{"compound": "a-InGaZnO4 with 6.9 surface OH sites per nm²", "system": "band of the bend of OH bonded to two Zn (one mode per cell) at the reacting site before the step O-H* + WF6 → O-WF5* + HF, supercell cross-section 1.2 nm²", "method": "GGA-PBEsol", "remark": "not checked against measurements; one small patch, and a learned potential made the glass; rough, from few k-points", "absolute IR intensity A per cell (E ∥ surface, both directions summed) [km/mol]": 140}